Computed values

We ran BLYP on PbNiHf (Pnma, no. 62) and found that its calculated electronic band gap is 0.00 eV.
When Ga4B3Sb7 (R3, no. 146) is calculated with DFT-r2SCAN, the ΔHf is 0.10 eV atom⁻¹.